{"compound": "TlBiO2", "space_group": "P2/c", "method": "hybrid DFT (HSE06)", "theoretical minimum direct energy gap [eV]": 1.76}
{"compound": "Cs3BiV2O8", "space_group": "P-3m1", "method": "BEEF-vdW", "net spin moment [μB per atom]": 0.00}